Sr₆SSe₃Te₂ (C2/m, #12); DFT (r2SCAN) (remark: without LO-TO splitting); ω_max(Γ): 186 cm⁻¹
BaPtZn2Ga (I4mm); DFT (r2SCAN); bulk resistivity × MFP, c direction: 20.78 10⁻¹⁶ Ω m²
RuCo₃Ni₂ (P3m1, #156); vdW-DF-cx; density of states N(E) averaged over approximately EF ± 0.2 eV: 1.193 states/eV per atom; spin polarization P close to the Fermi level: -48.98 %; highest spin moment of any atom: 1.643 Bohr magnetons
InAl2Se3 (C2/m); HSE06+D3(BJ); computed band gap: 2.0 eV
ZrHfS3Te (P3m1), -0.5% biaxial strain in the (0001) plane; rVV10; lowest q = 0 optical phonon frequency ν_opt (minus sign if imaginary): 17.72 cm⁻¹
K3RbS2 (P-4m2), at 0.5 GPa; DFT (r2SCAN); lowest q = 0 optical phonon frequency ν_opt (minus sign if imaginary): 71.30 cm⁻¹
ordered Cd₀.₂Hg₀.₄Zn₀.₄S (R3m, #160); DFT-PBEsol; K0: 65 GPa
AlZr (P3̄m1, #164); DFT-PBEsol; average volume per atom: 20 A^3/atom
ordered Cs₀.₅Rb₀.₅ZnP (P3̄m1, #164); PET-OMat-S (machine-learned potential) (remark: without LO-TO splitting); ω_max(Γ): 293 cm⁻¹
SnGeSi₄ (P3m1, #156), at 4 GPa; PBE0; computed band gap: 1.3 eV
Ag₃AuSe₂ (R3̄m, #166); DFT-PBEsol; elastic tensor component C11: 62.60 GPa; elastic tensor component C12: 63.44 GPa; elastic tensor component C13: 31.98 GPa; elastic tensor component C33: 40.38 GPa; elastic tensor component C44: -2.27 GPa
BaMgSO (Cmcm, #63); CHGNet 0.3.0 (machine-learned potential); Debye temperature derived from elastic moduli: 256.4 K